Calculated properties

Task: estimate the HSE06 result for a V$_{\mathrm{Nb}}^{0}$ center (site 1 of 5) in intermetallic TaNb$_{14}$Sn (P4/mmm) (32-atom host supercell).
Answer: density of states within about 0.4 eV of the Fermi energy 0.903 states/eV per atom